Compound	Symmetry	System	Method	Remark	γ$_{surf}$ [J m⁻²]
Sc$_2$Pd$_2$Sn(0001) surface	R$\bar{3}$m	14.7-Å-thick slab	HSE	doubtful: it includes the strain energy of another functional's geometry	1.42